| Crystal | Symmetry | Functional | Remark | Result |
|---|---|---|---|---|
| AgHgSBr | Pmma | r²SCAN + spin-orbit coupling | - | 900 K intrinsic carrier concentration 5.3e+15 cm^-3 |
| IrSe2 | Pnma | HSE06 + spin-orbit coupling | - | 300 K intrinsic carrier concentration 4.2e+20 cm^-3; 600 K intrinsic carrier concentration 5.4e+20 cm^-3; 900 K intrinsic carrier concentration 7e+20 cm^-3 |
| CuIn3P2Te2 | P-4m2 | r²SCAN + spin-orbit coupling | The undoped crystal's own electrons and holes change the coefficient by 10 μV/K or more up to 10¹⁹ per cm³ at 600 K and up to 10¹⁹ at 900 K, and the second set's often at heavier doping and lower temperature too. Those values, of which some even have their sign reversed, hang on the gap, and on giving electrons and holes the same relaxation time. r2SCAN usually makes a gap too narrow. HSE06 gives these bands a gap of 0.66 eV | 300 K intrinsic carrier concentration 2e+16 cm^-3; 600 K intrinsic carrier concentration 6.9e+17 cm^-3; 900 K intrinsic carrier concentration 3.5e+18 cm^-3 |
| Al2BiSb | I-42d | HSE06 + spin-orbit coupling | - | 600 K intrinsic carrier concentration 2.1e+15 cm^-3; 900 K intrinsic carrier concentration 1.1e+17 cm^-3 |
| RhIn3 | P42/mnm | r²SCAN + spin-orbit coupling | The undoped crystal's own electrons and holes change the coefficient by 10 μV/K or more up to 10²¹ per cm³ at 300 K, up to 10²¹ at 600 K and up to 10²¹ at 900 K, and the second set's often at heavier doping and lower temperature too. Those values, of which some even have their sign reversed, hang on the overlap, and on giving electrons and holes the same relaxation time. HSE06 gives these bands no gap | 300 K intrinsic carrier concentration 7.6e+20 cm^-3; 600 K intrinsic carrier concentration 8.1e+20 cm^-3; 900 K intrinsic carrier concentration 9.2e+20 cm^-3 |
| Bi3SbSe6 | P21/m | HSE06 + spin-orbit coupling | - | 600 K intrinsic carrier concentration 3.1e+16 cm^-3; 900 K intrinsic carrier concentration 9.8e+17 cm^-3 |
| TlBr2 | Pnna | r²SCAN + spin-orbit coupling | - | 900 K intrinsic carrier concentration 5.4e+15 cm^-3 |
| Sr4AsNTe | Cmcm | r²SCAN + spin-orbit coupling | The undoped crystal's own electrons and holes change the coefficient by 10 μV/K or more up to 10¹⁸ per cm³ at 600 K and up to 10¹⁹ at 900 K, and the second set's often at heavier doping and lower temperature too. Those values hang on the gap, and on giving electrons and holes the same relaxation time. r2SCAN usually makes a gap too narrow. HSE06 gives these bands a gap of 1.13 eV | 600 K intrinsic carrier concentration 5.8e+16 cm^-3; 900 K intrinsic carrier concentration 1e+18 cm^-3 |
| BaPd2P4 | I4/mmm | HSE06 + spin-orbit coupling | - | 300 K intrinsic carrier concentration 7e+20 cm^-3; 600 K intrinsic carrier concentration 7.3e+20 cm^-3; 900 K intrinsic carrier concentration 8.1e+20 cm^-3 |
| ordered Mg0.25Hg0.75Se | I-42m | r²SCAN + spin-orbit coupling | The undoped crystal's own electrons and holes change the coefficient by 10 μV/K or more up to 10¹⁹ per cm³ at 600 K and up to 10²⁰ at 900 K, and the second set's often at heavier doping and lower temperature too. Those values, of which some even have their sign reversed, hang on the gap, and on giving electrons and holes the same relaxation time. r2SCAN usually makes a gap too narrow. HSE06 gives these bands a gap of 0.69 eV | 300 K intrinsic carrier concentration 2.1e+16 cm^-3; 600 K intrinsic carrier concentration 7.4e+17 cm^-3; 900 K intrinsic carrier concentration 3.4e+18 cm^-3 |
| BaGe2P2 | P42mc | HSE06 + spin-orbit coupling | - | 600 K intrinsic carrier concentration 1.8e+14 cm^-3; 900 K intrinsic carrier concentration 2.4e+16 cm^-3 |
| Ba4SrAu2O8 | I4/mmm | r²SCAN + spin-orbit coupling | - | 900 K intrinsic carrier concentration 1.1e+16 cm^-3 |
| InGaTe3 | Cc | HSE06 + spin-orbit coupling | - | 600 K intrinsic carrier concentration 4.2e+14 cm^-3; 900 K intrinsic carrier concentration 4.4e+16 cm^-3 |
| Nb2NiRuSn2 | I-42d | r²SCAN + spin-orbit coupling | The undoped crystal's own electrons and holes change the coefficient by 10 μV/K or more up to 10¹⁹ per cm³ at 600 K and up to 10²⁰ at 900 K, and the second set's often at heavier doping and lower temperature too. Those values, of which some even have their sign reversed, hang on the gap, and on giving electrons and holes the same relaxation time. HSE06 gives these bands a gap of 0.58 eV | 300 K intrinsic carrier concentration 1.7e+16 cm^-3; 600 K intrinsic carrier concentration 1.9e+18 cm^-3; 900 K intrinsic carrier concentration 1.6e+19 cm^-3 |
| ilmenite-type CuVO3 | R-3 | HSE06 + spin-orbit coupling | - | 900 K intrinsic carrier concentration 4.6e+17 cm^-3 |
| Cu3AsS4 | I-42m | r²SCAN + spin-orbit coupling | The undoped crystal's own electrons and holes change the coefficient by 10 μV/K or more up to 10²⁰ per cm³ at 300 K, up to 10²⁰ at 600 K and up to 10²¹ at 900 K, and the second set's often at heavier doping and lower temperature too. Those values hang on the overlap, and on giving electrons and holes the same relaxation time. r2SCAN can close a real gap. HSE06 gives these bands a gap of 0.72 eV | 300 K intrinsic carrier concentration 2.1e+19 cm^-3; 600 K intrinsic carrier concentration 7.4e+19 cm^-3; 900 K intrinsic carrier concentration 1.7e+20 cm^-3 |
| SnGeTe2 | R3m | HSE06 + spin-orbit coupling | - | 300 K intrinsic carrier concentration 3.3e+18 cm^-3; 600 K intrinsic carrier concentration 1.6e+19 cm^-3; 900 K intrinsic carrier concentration 4e+19 cm^-3 |
| Sr5Bi2Te2S6 | P-3m1 | r²SCAN + spin-orbit coupling | The undoped crystal's own electrons and holes change the coefficient by 10 μV/K or more up to 10¹⁸ per cm³ at 600 K and up to 10¹⁹ at 900 K, and the second set's often at heavier doping and lower temperature too. Those values, of which some even have their sign reversed, hang on the gap, and on giving electrons and holes the same relaxation time. r2SCAN usually makes a gap too narrow. HSE06 gives these bands a gap of 0.61 eV | 300 K intrinsic carrier concentration 7.5e+14 cm^-3; 600 K intrinsic carrier concentration 1.8e+17 cm^-3; 900 K intrinsic carrier concentration 1.6e+18 cm^-3 |
| PbSe | Cmcm | HSE06 + spin-orbit coupling | - | 600 K intrinsic carrier concentration 9.2e+15 cm^-3; 900 K intrinsic carrier concentration 3.9e+17 cm^-3 |
| La3Ga4Cl | I4/mcm | r²SCAN + spin-orbit coupling | The undoped crystal's own electrons and holes change the coefficient by 10 μV/K or more up to 10²¹ per cm³ at 300 K, up to 10²¹ at 600 K and up to 10²¹ at 900 K, and the second set's often at heavier doping and lower temperature too. Those values, of which some even have their sign reversed, hang on the overlap, and on giving electrons and holes the same relaxation time. r2SCAN can close a real gap. HSE06 gives these bands no gap | 300 K intrinsic carrier concentration 9.8e+20 cm^-3; 600 K intrinsic carrier concentration 1.1e+21 cm^-3; 900 K intrinsic carrier concentration 1.2e+21 cm^-3 |
| γ-In2Se3 | - | r²SCAN + spin-orbit coupling | - | 900 K intrinsic carrier concentration 4.8e+15 cm^-3 |
| AgMgInSe3 | Cm | r²SCAN + spin-orbit coupling | The undoped crystal's own electrons and holes change the coefficient by 10 μV/K or more up to 10¹⁸ per cm³ at 600 K and up to 10¹⁹ at 900 K, and the second set's often at heavier doping and lower temperature too. Those values hang on the gap, and on giving electrons and holes the same relaxation time. r2SCAN usually makes a gap too narrow. HSE06 gives these bands a gap of 1.21 eV | 600 K intrinsic carrier concentration 3.7e+16 cm^-3; 900 K intrinsic carrier concentration 6.4e+17 cm^-3 |
| Ag2SiP2 | I-42d | r²SCAN + spin-orbit coupling | The undoped crystal's own electrons and holes change the coefficient by 10 μV/K or more up to 10¹⁸ per cm³ at 600 K and up to 10¹⁹ at 900 K, and the second set's often at heavier doping and lower temperature too. Those values, of which some even have their sign reversed, hang on the gap, and on giving electrons and holes the same relaxation time. r2SCAN usually makes a gap too narrow. HSE06 gives these bands a gap of 0.62 eV | 300 K intrinsic carrier concentration 5.6e+15 cm^-3; 600 K intrinsic carrier concentration 4.6e+17 cm^-3; 900 K intrinsic carrier concentration 2.7e+18 cm^-3 |
| InGa2N3 | Cc | r²SCAN + spin-orbit coupling | The undoped crystal's own electrons and holes change the coefficient by 10 μV/K or more up to 10¹⁸ per cm³ at 900 K, and the second set's often at heavier doping and lower temperature too. Those values hang on the gap, and on giving electrons and holes the same relaxation time. r2SCAN usually makes a gap too narrow. HSE06 gives these bands a gap of 1.92 eV | 900 K intrinsic carrier concentration 3.4e+16 cm^-3 |
| ScIr3B4 | P63/m | r²SCAN + spin-orbit coupling | The undoped crystal's own electrons and holes change the coefficient by 10 μV/K or more up to 10²¹ per cm³ at 300 K, up to 10²¹ at 600 K and up to 10²¹ at 900 K, and the second set's often at heavier doping and lower temperature too. Those values hang on the overlap, and on giving electrons and holes the same relaxation time. r2SCAN can close a real gap. HSE06 gives these bands no gap | 300 K intrinsic carrier concentration 3.9e+20 cm^-3; 600 K intrinsic carrier concentration 5.1e+20 cm^-3; 900 K intrinsic carrier concentration 7.1e+20 cm^-3 |
| Ca3GaN3 | P63/m | r²SCAN + spin-orbit coupling | The undoped crystal's own electrons and holes change the coefficient by 10 μV/K or more up to 10¹⁸ per cm³ at 900 K, and the second set's often at heavier doping and lower temperature too. Those values hang on the gap, and on giving electrons and holes the same relaxation time. r2SCAN usually makes a gap too narrow. HSE06 gives these bands a gap of 1.86 eV | 900 K intrinsic carrier concentration 4e+16 cm^-3 |
| PbSnTe2 | R-3m | r²SCAN + spin-orbit coupling | The undoped crystal's own electrons and holes change the coefficient by 10 μV/K or more up to 10¹⁸ per cm³ at 300 K, up to 10¹⁹ at 600 K and up to 10²⁰ at 900 K, and the second set's often at heavier doping and lower temperature too. Those values hang on the gap, and on giving electrons and holes the same relaxation time. r2SCAN usually makes a gap too narrow. HSE06 gives these bands a gap of 0.06 eV | 300 K intrinsic carrier concentration 4.4e+17 cm^-3; 600 K intrinsic carrier concentration 4.2e+18 cm^-3; 900 K intrinsic carrier concentration 1.8e+19 cm^-3 |
| BaYAgTeSe2 | Cmcm | r²SCAN + spin-orbit coupling | - | 600 K intrinsic carrier concentration 6e+14 cm^-3; 900 K intrinsic carrier concentration 5.4e+16 cm^-3 |
| Cu3ScS3 | R-3 | r²SCAN + spin-orbit coupling | The undoped crystal's own electrons and holes change the coefficient by 10 μV/K or more up to 10¹⁸ per cm³ at 900 K, and the second set's often at heavier doping and lower temperature too. Those values hang on the gap, and on giving electrons and holes the same relaxation time. r2SCAN usually makes a gap too narrow. HSE06 gives these bands a gap of 1.95 eV | 600 K intrinsic carrier concentration 2.5e+15 cm^-3; 900 K intrinsic carrier concentration 2.6e+17 cm^-3 |
| Pt9Cu3B5 | P-62m | r²SCAN + spin-orbit coupling | The undoped crystal's own electrons and holes change the coefficient by 10 μV/K or more up to 10²¹ per cm³ at 300 K, up to 10²¹ at 600 K and up to 10²¹ at 900 K, and the second set's often at heavier doping and lower temperature too. Those values, of which some even have their sign reversed, hang on the overlap, and on giving electrons and holes the same relaxation time. r2SCAN can close a real gap. HSE06 gives these bands no gap | 300 K intrinsic carrier concentration 4.1e+21 cm^-3; 600 K intrinsic carrier concentration 4.2e+21 cm^-3; 900 K intrinsic carrier concentration 4.3e+21 cm^-3 |
| Rh2S3 | Pbcn | r²SCAN + spin-orbit coupling | The undoped crystal's own electrons and holes change the coefficient by 10 μV/K or more up to 10¹⁹ per cm³ at 600 K and up to 10²⁰ at 900 K, and the second set's often at heavier doping and lower temperature too. Those values hang on the gap, and on giving electrons and holes the same relaxation time. r2SCAN usually makes a gap too narrow. HSE06 gives these bands a gap of 1.15 eV | 300 K intrinsic carrier concentration 6.2e+15 cm^-3; 600 K intrinsic carrier concentration 1.7e+18 cm^-3; 900 K intrinsic carrier concentration 1.8e+19 cm^-3 |
| BaCu2O2 | I41/amd | r²SCAN + spin-orbit coupling | - | 900 K intrinsic carrier concentration 8e+15 cm^-3 |